| Crystal | Space group | System | Functional | Remark | Result |
|---|---|---|---|---|---|
| FeCrV2 | P4/mmm, tetragonal | - | SevenNet-l3i5 (machine-learned potential) | without LO-TO splitting | highest phonon wavenumber at q = 0 (without LO–TO splitting) 256 cm⁻¹ |
| NbTa2VC4 | Pmm2, orthorhombic | neutral Nb-on-C antisite (Nb_C) (site 4 of 4), pure-element reservoirs, 32-atom supercell | MACE-MPA-0 (machine-learned potential) | - | formation energy E_f 4.60 eV |